- CuBr-IV (P4/nmm): r2SCAN+rVV10 effective hole mass parallel to the ab plane 1.3 m₀, c-axis hole mass m_h,c 2.1 m₀; vs lab value: CuBr (F-43m): hole mass 1.4 m_e (from emission band temperature shift, exciton-electron collision emission), hole mass 1.4 m_e (weighted average)
- strontium neodymium aluminum oxide SrNd2Al2O7 (I4/mmm): DFT (r2SCAN) effective hole mass parallel to the ab plane 0.95 m₀
- sodium americium chloride Na3AmCl6 (R3): r2SCAN+rVV10 c-axis hole mass m_h,c 31 m₀
- cesium lead erbium chloride CsPbErCl6 (P312): r2SCAN+rVV10 effective hole mass parallel to the ab plane 7.2 m₀, c-axis hole mass m_h,c 24 m₀
- K2AgZnCl5 (Cmc21): r2SCAN+rVV10 m*_h,a 1.6 m₀, c-axis hole mass m_h,c 14 m₀
- C7H12Cl2O (P-1): r2SCAN+rVV10 hole effective mass along a direction 25° from [1−1−1] 23 m₀
- alpha-MnGa2S4: DFT (r2SCAN) c-axis hole mass m_h,c 5.0 m₀
- barium tantalum sulfide Ba2Ta2S7 (C2/m): r2SCAN+rVV10 hole eff. mass (b direction) 1.0 m₀, hole mass 14° off the c-axis 3.2 m₀, effective mass of holes at 14° to the bc-plane normal 7.5 m₀